Ti$_{2}$LaKO$_{6}$ (space group Amm2, orthorhombic) | PBEsol | lattice parameter along the a axis: 7.797 Å | unit cell dimension b: 5.494 Å | cell length c: 5.496 Å
GeSi$_{3}$ (space group P3m1, trigonal), phosphorus dopant on a silicon site (site 8 of 9), 1 in 27 | HSEsol (remark: doubtful) | net μ$_{spin}$ per cell: 0.500 μB | largest single-site spin moment (m$_{max}$): 0.019 μB